Simulation summary

GeSiCSn (P3m1), B substitutional on C (B_C), doped with 11.1% boron, biaxially strained by -3% in the ordered crystal's own (0001) plane
functional: DFT (PBEsol)
density of states within about 0.4 eV of the Fermi level: 0.100 states/eV per atom